Calculated properties

Calculations on a Ga atom (bonded to 4 O; to 5 O without the defect; 2.46 Å from the defect) at an O vacancy (charge +2; the missing O was bonded to 3 Ga; nearest metals Ga at 1.8 Å, Ga at 2.5 Å, Ga at 2.5 Å, Ga at 2.5 Å and Ga at 3.1 Å) in amorphous Ga2O3 with HSE06 on r²SCAN geometries (remark: such values missed their lab check; a learned potential made the glass; includes a lasting rearrangement of the glass) yield a ⁷¹Ga quadrupolar coupling constant C_Q of 19.8 MHz.
With LAK on r²SCAN geometries, we obtain for a Ga atom (bonded to 4 O; 3.12 Å from the defect) at interstitial H (charge -1; as a hydroxyl; nearest metals Zn at 2.6 Å, Zn at 2.7 Å, Ga at 2.7 Å, In at 2.8 Å and Ga at 2.9 Å) in a-In–Ga–Zn–O with cation ratio In:Ga:Zn = 1:3:2 (remark: such values missed their lab check; a learned potential made the glass; metals trap two of the electrons, and in HSE06 such forms are almost never as stable as charge +1) a ⁷¹Ga quadrupolar coupling constant C_Q of -17.8 MHz.
With r2SCAN meta-GGA, we obtain for a Ga atom (bonded to 5 O; 3.70 Å from the defect) at interstitial H (charge -1; as H on metal; nearest metals In at 1.8 Å, Zn at 1.9 Å, Ga at 2.7 Å, Zn at 2.8 Å and In at 3.6 Å) in amorphous In-Ga-Zn oxide (In:Ga:Zn = 2:1:2) (remark: such values missed their lab check; a learned potential made the glass; usually not the lowest form at this charge; includes a lasting rearrangement of the glass; the sign means little, as η is near 1) a ⁷¹Ga quadrupolar coupling constant C_Q of 15.7 MHz and a ηQ of 0.90.
Calculations on a Ga atom (bonded to 4 O; 3.24 Å from the defect) at interstitial H (charge -1; as a hydroxyl; nearest metals Zn at 2.4 Å, Zn at 2.4 Å, Zn at 2.5 Å, Zn at 2.8 Å and In at 2.9 Å) in a-In–Ga–Zn–O with cation ratio In:Ga:Zn = 1:1:2 with r2SCAN meta-GGA (remark: such values missed their lab check; a learned potential made the glass; it may ionize in a larger cell; metals trap two of the electrons, and in HSE06 such forms are almost never as stable as charge +1; includes a lasting rearrangement of the glass) yield a ⁷¹Ga quadrupolar coupling constant C_Q of 9.3 MHz and a ηQ of 0.66.
Calculations on a Ga atom (bonded to 4 O at 1.83 to 1.90 Å) in a-In–Ga–Zn–O with cation ratio In:Ga:Zn = 2:3:1 (defect-free, quenched sample 6) with r2SCAN meta-GGA (remark: such values missed their lab check; a learned potential made the glass; the sign means little, as η is near 1) yield a ⁷¹Ga quadrupolar coupling constant C_Q of 15.0 MHz and a ηQ of 0.99.
With r2SCAN meta-GGA, we obtain for a Ga atom (bonded to 5 O; 2.94 Å from the defect) at interstitial H (charge -1; as H on metal; nearest metals In at 1.9 Å, In at 2.2 Å, In at 2.7 Å, In at 2.8 Å and Ga at 2.9 Å) in a-In–Ga–Zn–O with cation ratio In:Ga:Zn = 3:2:1 (remark: such values missed their lab check; a learned potential made the glass; usually not the lowest form at this charge) a ⁷¹Ga quadrupolar coupling constant C_Q of 14.6 MHz and a ηQ of 0.36.
With LAK on r²SCAN geometries, we obtain for a Ga atom (bonded to 4 O; 3.54 Å from the defect) at an O vacancy with one H 2.7 Å away (charge -1; as H on metal; the missing O was bonded to 1 In and 2 Ga; the metals nearest to the vacant site are Ga at 0.8 Å, In at 2.3 Å, Ga at 2.8 Å, Ga at 3.2 Å and Ga at 3.5 Å) in a-InGaO (In:Ga = 1:2) (remark: such values missed their lab check; a learned potential made the glass; metals trap two of the electrons, and in HSE06 such forms are almost never as stable as charge +1) a ⁷¹Ga quadrupolar coupling constant C_Q of 27.1 MHz.
Calculations on a Ga atom (bonded to 4 O at 1.84 to 1.89 Å) in a-InGaO (In:Ga = 2:1) (defect-free, quenched sample 3) with r2SCAN meta-GGA (remark: such values missed their lab check; a learned potential made the glass) yield a ⁷¹Ga quadrupolar coupling constant C_Q of -10.0 MHz and a ηQ of 0.48.
With LAK on r²SCAN geometries, we obtain for a Ga atom (bonded to 4 O; 3.98 Å from the defect) at an O vacancy holding two H (charge +2; as one H on metal and a hydroxyl; the missing O was bonded to 1 In, 1 Ga and 1 Zn; nearest metals Zn at 1.9 Å, Ga at 2.1 Å, In at 2.9 Å, Ga at 3.3 Å and Ga at 3.3 Å) in a-In–Ga–Zn–O with cation ratio In:Ga:Zn = 1:2:1 (remark: such values missed their lab check; a learned potential made the glass) a ⁷¹Ga quadrupolar coupling constant C_Q of -11.5 MHz.
With HSE06 on r²SCAN geometries, we obtain for a Ga atom (bonded to 4 O at 1.85 to 1.91 Å) in a-GaZnO (Ga:Zn = 2:1) (defect-free, quenched sample 6) (remark: such values missed their lab check; a learned potential made the glass) a ⁷¹Ga quadrupolar coupling constant C_Q of 21.6 MHz.
With HSE06 on r²SCAN geometries, we obtain for a Ga atom (bonded to 4 O; 3.79 Å from the defect) at interstitial H (charge -1; as a hydroxyl; nearest metals Ga at 2.3 Å, Ga at 2.6 Å, In at 2.7 Å, Ga at 2.8 Å and Ga at 3.1 Å) in a-InGaO (In:Ga = 1:5) (remark: such values missed their lab check; a learned potential made the glass; metals trap two of the electrons, and in HSE06 such forms are almost never as stable as charge +1) a ⁷¹Ga quadrupolar coupling constant C_Q of 15.7 MHz.
With r2SCAN meta-GGA, we obtain for a Ga atom (bonded to 6 O; 3.61 Å from the defect) at interstitial H (charge -1; as a hydroxyl; nearest metals Ga at 2.5 Å, Ga at 2.6 Å, In at 2.8 Å, Ga at 2.8 Å and Ga at 3.6 Å) in a-In–Ga–Zn–O with cation ratio In:Ga:Zn = 1:4:1 (remark: such values missed their lab check; a learned potential made the glass; metals trap two of the electrons, and in HSE06 such forms are almost never as stable as charge +1) a ⁷¹Ga quadrupolar coupling constant C_Q of -22.7 MHz and a ηQ of 0.30.
With LAK on r²SCAN geometries, we obtain for a Ga atom (bonded to 5 O; 2.18 Å from the defect) at an O vacancy holding one H (charge +1; as H on metal; the missing O was bonded to 2 Ga and 1 Zn; nearest metals Ga at 1.8 Å, Ga at 2.2 Å, Zn at 2.4 Å, Ga at 2.9 Å and Ga at 3.1 Å) in amorphous Ga-Zn oxide (Ga:Zn = 5:1) (remark: such values missed their lab check; a learned potential made the glass) a ⁷¹Ga quadrupolar coupling constant C_Q of 25.2 MHz.
Calculations on a Ga atom (bonded to 4 O at 1.83 to 1.90 Å) in a-GaZnO (Ga:Zn = 1:1) (defect-free, quenched sample 8) with r2SCAN meta-GGA (remark: such values missed their lab check; a learned potential made the glass; the sign means little, as η is near 1) yield a ⁷¹Ga quadrupolar coupling constant C_Q of 13.6 MHz and a ηQ of 0.90.
With r2SCAN meta-GGA, we obtain for a Ga atom (bonded to 4 O; 3.91 Å from the defect) at interstitial H (charge -1; as H on metal; nearest metals In at 1.7 Å, Ga at 2.4 Å, Ga at 2.9 Å, In at 2.9 Å and In at 3.2 Å) in a-In–Ga–Zn–O with cation ratio In:Ga:Zn = 3:1:1 (remark: such values missed their lab check; a learned potential made the glass; usually not the lowest form at this charge) a ⁷¹Ga quadrupolar coupling constant C_Q of 20.0 MHz and a ηQ of 0.73.
Calculations on a Ga atom (bonded to 4 O; 3.66 Å from the defect) (the lower in coupling of 2 such) at interstitial H (charge -1; as H on metal; nearest metals Ga at 1.6 Å, Ga at 2.4 Å, Zn at 3.0 Å, Zn at 3.2 Å and Zn at 3.3 Å) in a-GaZnO (Ga:Zn = 1:2) with LAK on r²SCAN geometries (remark: such values missed their lab check; a learned potential made the glass; usually not the lowest form at this charge; includes a lasting rearrangement of the glass) yield a ⁷¹Ga quadrupolar coupling constant C_Q of -7.0 MHz.